Simulation summary

Formula	Space group	Case	Method	Formation energy [eV]
TiZrO4	I-4m2, tetragonal	neutral missing Zr atom (VZr), in-plane strain: +1.6% biaxial, plane: (001), cell size: 30 atoms, μ_i = μ_i(pure element)	DFT-PBE	15.87